plumbous iodide (PbI2), isolated sheet by CHGNet 0.3.0 (machine-learned potential) (remark: without LO-TO splitting) => highest phonon wavenumber at q = 0 (without LO–TO splitting) 66 1/cm
Ti2Si3C5 (R3m) by PBE (remark: without LO-TO splitting) => highest phonon wavenumber at q = 0 (without LO–TO splitting) 816 1/cm